Calculated properties

Q: What does DFT-PBEsol give for Sc2NaCuO4 [R-3m] (2 + 2 superlattice)?
A: The formation energy per atom is -2.6 eV atom⁻¹.